DFT results

[G₀W₀@r²SCAN (with r²SCAN's spin-orbit coupling added)] chalcopyrite ZnGeAs2: calculated least direct gap by G0W0 with spin-orbit coupling = 1.05 eV, calculated excess of the least direct gap over the band gap by G0W0 with spin-orbit coupling = 0.00 eV
[G₀W₀@r²SCAN (with r²SCAN's spin-orbit coupling added)] tetragonal BiGa2Se4 (#126): calculated least direct gap by G0W0 with spin-orbit coupling = 2.52 eV, calculated excess of the least direct gap over the band gap by G0W0 with spin-orbit coupling = 0.15 eV
[G₀W₀@r²SCAN (with r²SCAN's spin-orbit coupling added)] orthorhombic ordered Cd0.75Zn0.25O (#31): calculated least direct gap by G0W0 with spin-orbit coupling = 0.99 eV, calculated excess of the least direct gap over the band gap by G0W0 with spin-orbit coupling = 0.00 eV
[G₀W₀@r²SCAN (with r²SCAN's spin-orbit coupling added)] beta-SrCN2 (R-3m): calculated least direct gap by G0W0 with spin-orbit coupling = 6.47 eV, calculated excess of the least direct gap over the band gap by G0W0 with spin-orbit coupling = 0.98 eV
[G₀W₀@r²SCAN (with r²SCAN's spin-orbit coupling added)] orthorhombic Rb2Zn3SiP4 (#72): calculated least direct gap by G0W0 with spin-orbit coupling = 1.88 eV, calculated excess of the least direct gap over the band gap by G0W0 with spin-orbit coupling = 0.05 eV
[G₀W₀@r²SCAN (with r²SCAN's spin-orbit coupling added)] double perovskite LiSr2ReO6 (#87): calculated least direct gap by G0W0 with spin-orbit coupling = 3.79 eV, calculated excess of the least direct gap over the band gap by G0W0 with spin-orbit coupling = 0.02 eV
[G₀W₀@r²SCAN (with r²SCAN's spin-orbit coupling added)] tetragonal Zn2SnSiP4 (#82): calculated least direct gap by G0W0 with spin-orbit coupling = 2.25 eV, calculated excess of the least direct gap over the band gap by G0W0 with spin-orbit coupling = 0.21 eV
[G₀W₀@r²SCAN (with r²SCAN's spin-orbit coupling added)] hexagonal BaIn2P2 (#194): calculated least direct gap by G0W0 with spin-orbit coupling = 0.85 eV, calculated excess of the least direct gap over the band gap by G0W0 with spin-orbit coupling = 0.00 eV